At the r²SCAN level, Mg4In4Sn (I4/mmm) shows a CIELAB lightness of 94, a colour parameter a* of 0.00, a CIELAB b* of -1 and a CIELAB chroma C* of 1.
According to r²SCAN, KCuCoSe3 (P21/m) has a CIELAB lightness of 68, a colour parameter a* of -3, a CIELAB b* of 3 and a CIELAB chroma C* of 4.
At the r²SCAN level, YAu7Al5 (Imm2, #44) shows a CIELAB lightness of 85, a colour parameter a* of -1, a CIELAB b* of 4 and a CIELAB chroma C* of 4.
According to r²SCAN, LiAu5 (Cmmm, #65) has a CIELAB lightness of 86, a colour parameter a* of 4, a CIELAB b* of 20 and a CIELAB chroma C* of 20.